First-principles data

compound & symmetry & system & method & remark & surface energy [J/m²] \\
\hline
AlHf3N2 & P63/mmc & (10-10) surface & r²SCAN & - & 1.81 \\
Zr3HgO & Pm-3m & (100) surface & GGA-PBEsol & - & 1.59 \\
Y3ThN4 & Cmmm & (201) surface & r²SCAN & - & 1.09 \\
Bi$_3$SbTe$_2$ & #15 & (001) facet & r2SCAN+rVV10 & - & 0.39 \\
CaHgSi2P4 & I-4 & (102) surface & r²SCAN & - & 0.64 \\
HfMn$_6$Sn$_6$ & #191 & (20$\bar{2}$1) facet & r²SCAN & - & 1.00 \\
Bi$_2$CdSr & #139 & (105) facet & r2SCAN+rVV10 & - & 0.60 \\
Cu$_2$O$_2$Ra & #141 & (103) facet & r²SCAN & may be polar & 0.74 \\
As$_4$Sr$_3$ & #43 & (100) facet & r²SCAN & perhaps lowered by a distortion & 0.56 \\
LaLi$_2$O$_7$Ta$_2$ & #139 & (001) facet & r²SCAN & - & 0.87 \\
Au$_3$Mg$_2$Y & #164 & (10$\bar{1}$4) facet & r²SCAN & - & 0.96 \\
Ag$_2$GaTe$_3$ & #44 & (110) facet & r2SCAN+rVV10 & - & 0.38 \\
HfO$_2$ (hafnium oxide) & #60 & (010) facet & r²SCAN & - & 1.50 \\
Zr4Ga2S & Pbam & (111) surface & r²SCAN & - & 0.90 \\
Au$_3$BaCd$_2$ & #62 & (111) facet & r²SCAN & - & 0.70 \\
RbLiMoO$_4$ (rubidium lithium molybdate) & #9 & (11$\bar{3}$) facet & r²SCAN & - & 0.36 \\
K$_3$SbSe$_3$ & #198 & (100) facet & r2SCAN+rVV10 & - & 0.31 \\
Rh$_2$Sb$_2$Sr & #129 & (101) facet & r2SCAN+rVV10 & - & 1.08 \\
NbO$_6$Ti$_2$ & #162 & (10$\bar{1}$2) facet & r²SCAN & - & 0.90 \\
Ag$_2$GeSrTe$_4$ & #23 & (010) facet & r²SCAN & - & 0.18 \\
AgCu$_2$S$_4$Sb & #121 & (102) facet & r2SCAN+rVV10 & - & 0.50 \\
Ca$_3$Cu$_4$Si$_4$ & #71 & (100) facet & r²SCAN & - & 1.00 \\
RaCa2O3 & P-3m1 & (0001) surface & r²SCAN & - & 0.72 \\
Hf9W4Co & P63/mmc & (0001) surface, no spin & r²SCAN & - & 2.42 \\
N$_8$Sc$_5$Ti$_3$ & #166 & (01$\bar{1}$2) facet & r²SCAN & - & 1.42 \\
GeMn$_5$Si$_2$ & #38 & (111) facet & r²SCAN & - & 1.70 \\
zinc blende ZnPo & - & (110) facet & r²SCAN & - & 0.25 \\
AgMn$_2$Zn$_9$ & #123 & (112) facet & r²SCAN & - & 1.06 \\
Ge$_5$Te$_6$ & #166 & (0001) facet & GGA-PBEsol & - & 0.10 \\
calcium metagermanate perovskite & #62 & (110) facet & r²SCAN & - & 1.23 \\
Ag2CdSiTeS3 & Cm & (111) surface & r2SCAN+rVV10 & - & 0.46 \\
Ni3Cu13 & Amm2 & (013) surface, no spin & r²SCAN & - & 1.81 \\